Computed values

Formula & Theory & Active surface doping concentration [10¹⁹ cm⁻³] \\
\hline
30-nm-thick germanium film containing 1×10²⁰ gallium atoms/cm³ on a wafer with 1×10¹⁷ phosphorus atoms/cm³ after heat treatment at 680 °C for 55 seconds & r2SCAN solubilities by mass action, with pair-diffusion equations & 10.0 \\